First-principles data

- vacancy-ordered double perovskite rubidium hexachlorotellurate: DFT-LDA (remark: doubtful: it includes the strain energy of another functional's geometry) formation energy from the elements -1.57 eV/atom; vs experiment: formation enthalpy = -1237 kJ/mol (single crystal, 298 K)
- bismuth disulfide (BiS$_{2}$) (No. 12): SevenNet-0 (machine-learned potential) formation energy from the elements -0.25 eV/atom
- rock-salt TiN (Fm-3m): DFT (r2SCAN) formation energy from the elements -1.95 eV/atom; vs experiment: formation enthalpy = -1.75 eV/atom (face-centred cubic)
- Cu$_{2}$Zn$_{3}$Sr (No. 191): DFT (PBEsol) formation energy from the elements -0.16 eV/atom
- Ga$_{3}$AlSc$_{4}$O$_{12}$ (No. 146): SevenNet-l3i5 (machine-learned potential) formation energy from the elements -2.77 eV/atom
- AlGaAs$_{2}$ (No. 156): PET-MAD-S 1.6+D3(BJ) (machine-learned potential) formation energy from the elements -0.51 eV/atom
- VHf$_{3}$Se$_{8}$ (No. 12): optB88-vdW (remark: doubtful: it includes the strain energy of another functional's geometry) formation energy from the elements -1.20 eV/atom
- PtZrTa$_{2}$Se$_{8}$ (No. 5): DFT (r2SCAN) (remark: doubtful: it includes the strain energy of another functional's geometry) formation energy from the elements -0.85 eV/atom
- t-lanthanum niobate: MACE-MPA-0 (machine-learned potential) formation energy from the elements -3.28 eV/atom
- SnGeTe2 (R3m): DFT (PBE) (remark: doubtful: it includes the strain energy of another functional's geometry) formation energy from the elements -0.19 eV/atom
- Hg4ZnSe5 (R3m): DFT (PBEsol) (remark: doubtful: it includes the strain energy of another functional's geometry) formation energy from the elements -0.26 eV/atom
- Ni$_{4}$HfAsP (No. 65): PET-OMat-S (machine-learned potential) formation energy from the elements -0.63 eV/atom
- lithium niobate (LiNbO$_{3}$) (No. 12): DFT (PBE) (remark: doubtful: it includes the strain energy of another functional's geometry) formation energy from the elements -2.54 eV/atom; vs experiment: LiNbO3 (R3c): formation enthalpy = -1338 kJ/mol
- Nb$_{6}$Si$_{2}$CN$_{3}$ (No. 38): PET-MAD-S 1.6 (machine-learned potential) formation energy from the elements -0.56 eV/atom
- Zr$_{2}$BiNaO$_{6}$ (No. 12): DFT (PBEsol) (remark: doubtful: it includes the strain energy of another functional's geometry) formation energy from the elements -2.56 eV/atom
- Mo$_{2}$W$_{2}$Se$_{3}$STe$_{4}$, two-dimensional crystal: DFT (r2SCAN) formation energy from the elements -0.41 eV/atom